Computed values

| Crystal | Symmetry | Case | Functional | Remark | Result |
|---|---|---|---|---|---|
| Ru2Al3 | I4/mmm | F migration by the interstitial mechanism, in the fastest direction, within the (001) plane, under 1 bar of F2, as if the solution stayed dilute and no compound formed | PBEsol + harmonic transition-state theory on rescaled r2SCAN geometries and vibrations | not checked against measurements; the barrier differs much at the rougher settings that chose the path | base-10 logarithm of the permeability in atoms per meter per second at 400 °C 14.8; base-10 logarithm of the permeability in atoms per meter per second at 800 °C 16.0 |
| the reaction Si2H6* → SiH3SiH2* + H* on Si-terminated C54-TiSi2(111) precovered with 8.8 Si per nm² | - | 1.36 nm² cell | r2SCAN+rVV10//rev-vdW-DF2 | the same calculation in rev-vdW-DF2 missed its lab check on clean surfaces' barriers | reaction barrier measured from the adsorbed reactant 0.82 eV; reverse E$_{a}$ relative to isolated adsorbed products 1.63 eV; E$_{a}$,app (from the gas-phase reactant) 0.48 eV |